Calculated properties

## HfO2 (Pca21), Si on Hf's site next to interstitial H, in its lowest form at each charge
DD-r²SCAN results
remark: not checked against measurements
relaxation volume (charge -1, Fermi level at the valence band top): 7.4 Å³
relaxation volume (charge -1, Fermi level at the conduction band bottom): 5.6 Å³
slope of the formation energy with tensile biaxial strain in the (001) plane (charge -1, Fermi level at the valence band top): -177 meV/%
slope of the formation energy with tensile strain under uniaxial stress along [100] (charge -1, Fermi level at the valence band top): -34 meV/%

## gas-phase reaction VBr4 + NH3 → VBr3(NH2) + HBr
ωB97M-V results
remark: not checked against measurements; the barrier from the reactants' complex may be much higher
activation enthalpy at 298 K (one step, from separated reactants): 69.6 kJ/mol
Gibbs energy of activation at 298 K and 1 bar (one step, from separated reactants): 111 kJ/mol
Gibbs energy of activation at 500 K and 1 bar (one step, from separated reactants): 140 kJ/mol
Gibbs energy of activation at 700 K and 1 bar (one step, from separated reactants): 169 kJ/mol
activation entropy at 298 K and 1 bar (one step, from separated reactants): -137 J/(mol K)

## amorphous SiO<sub>2</sub> with 4.1 OH/nm², reaction O-[C3H9Si]* + Hf(OiPr)4 → O-Hf(OiPr)3* + [C3H9Si]OiPr (Hf(OiPr)4 = tetraisopropoxohafnium) at a full inhibitor layer of (dimethylamino)trimethylsilane (bound by SiMe3(NMe2) + H* → SiC3H9* + C2H7N; 2.8 per nm²), less one molecule per cell,, A = 1.45 nm², P = 10 Pa
transition-state theory on HSE06-D3(BJ)//r²SCAN+rVV10 results
remark: not checked against measurements; crowded by its periodic images; from a constrained structure, not a true saddle; one patch of a glass that a learned potential made; the slab has a lower form; the top may be a constrained point on the way into the layer; with estimated vibrations
log10 of the rate constant of the reaction from the adsorbed state in s⁻¹ (250 °C): 4.3

## otherwise H-saturated Si(001)(2×1), reaction Ge2H6(g) → GeH3* + GeH3* (dissociative adsorption) at neighbouring atoms of two dimers in one row (bare Si and bare Si), 2.36 nm² slab cell
r²SCAN+rVV10 results
length of the new Ge-Si bond in the product (shorter of two): 2.38 Å
length of the new Ge-Si bond in the product (longer of two): 2.38 Å

## the aqueous cleavage of the Si-O bond of Si(OSiH3)(OH)2-OSiH3 (a cluster model of SiO2) by HF2⁻ with NH4⁺, 3 further explicit waters, etchant at 1 mol/L, its parts already together, associative path
ωB97M-V/C-PCM//B3LYP-D4 results
remark: this method missed its lab check
Gibbs energy of the reactant complex relative to the separated reactants (25 °C): 15.8 kJ/mol
Gibbs energy of the first transition state relative to the separated reactants (Si-F forms, 25 °C): 54.8 kJ/mol
Gibbs energy of the first intermediate relative to the separated reactants (adduct, 25 °C): 36.6 kJ/mol
Gibbs energy of the second intermediate relative to the separated reactants (adduct, 25 °C): 42.6 kJ/mol
Gibbs energy of the product complex relative to the separated reactants (25 °C): 20.4 kJ/mol

## bare TiSi<sub>2</sub>(001) in the C54 phase, bis(cyclopentadienyl)ruthenium adsorbed, lateral cell area: 1.57 nm²
r²SCAN+rVV10 results
remark: includes a rearrangement of the surface; the adsorbed molecule has a nearly broken bond; the slab has a lower form
shortest distance from the molecule's Ru to the surface's Si: 2.34 Å
shortest distance from the molecule's H to the surface's Ti: 1.90 Å
shortest distance from the molecule's C to the surface's Ti: 2.36 Å
elongation of the molecule's most stretched Ru-C bond on adsorption: 84 %
net Bader charge of the adsorbed molecule: -0.99 e

## Si-substituted anatase TiO<sub>2</sub> (1 Si on Ti sites per 8 formula units), pseudomorphic (001) layer, biaxial strain ε<sub>∥</sub> = +2%, P-42m, indexed on the ideal anatase cell with b ≥ a, one domain, constant-strain conditions at 0 K
LDA results
remark: the same calculation in r2SCAN+rVV10 missed its lab check
permittivity between fields of ±1 MV/cm (normal to the film): 23.0
polarization induced by 1 MV/cm (normal to the film): 1.95 μC/cm²
energy density stored at 1 MV/cm (normal to the film): 0.97 J/cm³

## gas-phase ligand exchange SiCl4 + SiH2Cl2 → SiHCl3 + SiHCl3
transition-state theory with Eckart tunneling on CCSD(T)//ωB97X-D3(BJ) results
remark: not checked against measurements
log10 of the rate constant in cm³ molecule⁻¹ s⁻¹ (100 °C, high-pressure limit): -42.0
log10 of the rate constant in cm³ molecule⁻¹ s⁻¹ (200 °C, high-pressure limit): -36.2
log10 of the rate constant in cm³ molecule⁻¹ s⁻¹ (300 °C, high-pressure limit): -32.5
log10 of the rate constant in cm³ molecule⁻¹ s⁻¹ (400 °C, high-pressure limit): -29.8

## the gas-phase dissociative electron attachment e⁻ + SnH2(NHMe2) → SnH(NHMe2)⁻ (as loosely held pieces) + H
r²SCAN-D4//ωB97X-D3(BJ) results
remark: not checked against measurements
thermochemical threshold energy at 0 K: 2.03 eV

## amorphous InGaZnO<sub>4</sub> with a low mass density of 5.53 g cm⁻³, Ga atom (bonded to 4 O; 3.41 Å from the defect) at an O vacancy holding one H (charge -1; as H on metal; the missing O was bonded to 2 In, 1 Ga and 1 Zn; nearest metals Zn at 1.9 Å, Ga at 2.0 Å, In at 2.6 Å, In at 2.8 Å and Ga at 3.2 Å)
r2SCAN results
remark: such values missed their lab check; a learned potential made the glass; metals trap two of the electrons, and in HSE06 such forms are almost never as stable as charge +1
quadrupole coupling C_Q of ⁷¹Ga: -7.4 MHz
field-gradient asymmetry η: 0.66

## gaseous AlCl2(OSiH3), name: dichloro(siloxo)aluminium
ωB97M-V//ωB97X-D3(BJ) results
remark: not checked against measurements
vertical ionization energy: 11.42 eV
adiabatic ionization energy: 10.70 eV
adiabatic electron affinity: 1.02 eV
anion vertical detachment energy: 2.38 eV

## C<sub>6</sub>H<sub>6</sub>-covered Mo(110), simulation cell of 1.75 nm² in the surface plane
optB88-vdW//rev-vdW-DF2 results
remark: not checked against measurements
mean adsorption energy per adsorbate (negative if bound) (0.6 per nm²): -2.40 eV
mean adsorption energy per adsorbate (negative if bound) (1.1 per nm²): -2.37 eV
mean adsorption energy per adsorbate (negative if bound) (1.7 per nm²): -2.31 eV
mean adsorption energy per adsorbate (negative if bound) (2.3 per nm²): -2.27 eV
mean adsorption energy per adsorbate (negative if bound) (2.9 per nm²): -1.69 eV

## Al atom adsorbed on Ca-terminated C15-Al<sub>2</sub>Ca(311), unreconstructed surface, lowest-energy termination
PBEsol results
remark: the same calculation in r2SCAN missed its lab check on pure metals' adatoms; a lower path may exist; this ideal face wouldn't be stable in equilibrium
migration barrier (across [0-11]): 1.57 eV

## otherwise uncovered (10-10) surface of In<sub>0.25</sub>Ga<sub>0.75</sub>N, reaction Mg(C5H5)2(g) + NH2* → NH(MgC5H5)* + C5H6(g) (exchange with a surface group; the two bonds swap partners) at a surface Ga atom, neighbouring N capped by H, 1.39 nm² simulation cell
transition-state theory on r²SCAN+rVV10 results
remark: not checked against measurements; a higher saddle may lie on the way; a lower path may exist; crowded by its periodic images; one random arrangement of the alloy; the products lie above the transition state; the saddle covers only a later part of the step
log10 of the rate constant of crossing the barrier in s⁻¹ (from the start of the path, 700 °C): 4.5
log10 of the rate constant of crossing the barrier in s⁻¹ (from the start of the path, 900 °C): 6.0
log10 of the rate constant of crossing the barrier in s⁻¹ (from the start of the path, 1100 °C): 7.1

## hafnium zirconate (P-1), As<sub>Zr</sub> defect, ordered alloy
r²SCAN with HSE06 band edges results
remark: such peaks were too low in GaN; this method missed its lab check on levels
emission peak if radiative (electron capture at charge +1): 0.90 eV

## an antiparallel bilayer of HfSe2 on ZrSe2 with its upper layer shifted 5/6 of the cell's long diagonal from AbC CbA stacking, sites lettered from the bottom, anions in capitals, strained to a common lattice, AbC AcB is at 1/3
r²SCAN+rVV10 results
remark: not checked against measurements
energy relative to AbC AcB stacking: 42.60 meV per unit cell
interlayer spacing between the facing atomic planes: 3.481 Å
electrostatic potential step (vacuum above minus below): 20.2 mV

## the gas-phase dissociative electron attachment e⁻ + TaCl4(NSi2H6) → TaCl4 + NSi2H6⁻
ωB97M-V//ωB97X-D3(BJ) results
remark: not checked against measurements
thermochemical threshold energy at 0 K: 0.85 eV

## pair of neutral Ga and Tc atoms in vacuum, lowest state found, referenced to the free atoms
scalar-relativistic PBE0 results
remark: not checked against measurements
interaction energy (1.3 Å apart): 37.64 eV
interaction energy (1.4 Å apart): 23.77 eV
interaction energy (1.5 Å apart): 14.77 eV
interaction energy (1.6 Å apart): 8.591 eV
interaction energy (1.8 Å apart): 1.859 eV
interaction energy (2 Å apart): -0.864 eV

## clean Cu(111), reaction Hf(NMe2)4 → Hf(NMe2)3* + NMe2* (Hf(NMe2)4 = tetrakis(dimethylamido)hafnium) at a full inhibitor layer of 1,3-dimethylimidazol-2-ylidene (bound by IMe → C5H7N2* + ½ H2; 3.4 per nm²), less one molecule per cell,, lateral cell area: 1.48 nm²
r²SCAN+rVV10 results
remark: not checked against measurements; the inhibitors move aside, over an unknown barrier
transition-state energy (relative to the separated reactants): 1.55 eV
activation barrier (from the adsorbed state): 2.63 eV
reaction energy (from the separated reactants to the adsorbed products): 1.29 eV

## reaction Ru(chd)(CO)3* → Ru(CO)3* + chd* on Ru(10-11), chd: 1,3-cyclohexadiene
RPBE//rev-vdW-DF2 results
remark: this method puts whole depositions too far uphill; a ligand is bound by another atom than usual
reaction energy (each species adsorbed separately): -0.23 eV

## dissociative ionization of gas-phase HfClBr by electron impact to give HfCl⁺ + Br + 2e⁻
PBE0-D3(BJ)//ωB97X-D3(BJ) results
remark: not checked against measurements
thermochemical threshold energy at 0 K: 11.51 eV

## one Pt atom filling a single Si vacancy in the top atomic layer of the Si-terminated (110) facet of Mo<sub>3</sub>Si
rev-vdW-DF2 results
remark: this method missed its lab check on pure metals
substitution energy (Pt taken from solid Pt, Si returned to solid Si): 1.18 eV
segregation energy (from the like site 3.2 Å deep, negative if this site is favored): 0.47 eV

## amorphous In-Zn oxide (In:Zn = 1:3), O atom (bonded to 3 Zn; to 4 Zn without the defect; 3.32 Å from the defect) at an O vacancy (charge 0; the missing O was bonded to 2 In and 2 Zn; nearest metals In at 1.7 Å, Zn at 2.3 Å, In at 2.5 Å, Zn at 2.6 Å and Zn at 3.1 Å)
HSE06 on r²SCAN geometries results
remark: such values missed their lab check; a learned potential made the glass; it may ionize in a larger cell; includes a lasting rearrangement of the glass
quadrupole coupling C_Q of ¹⁷O: 4.47 MHz

## a-InGaZnO (In:Ga:Zn = 2:1:1), Ga atom (bonded to 4 O; 2.77 Å from the defect) at an O vacancy (charge +2; the missing O was bonded to 1 In, 1 Ga and 2 Zn; nearest metals Zn at 1.9 Å, In at 2.4 Å, Zn at 2.8 Å, Ga at 2.8 Å and Ga at 3.6 Å)
LAK on r²SCAN geometries results
remark: such values missed their lab check; a learned potential made the glass; includes a lasting rearrangement of the glass
quadrupole coupling C_Q of ⁷¹Ga: 18.5 MHz